Computed values

| compound | symmetry | method | bulk modulus K [GPa] |
|---|---|---|---|
| Pd$_{5}$PbGe | P4/mmm, No. 123 | MACE-MPA-0 (machine-learned potential) | 126 |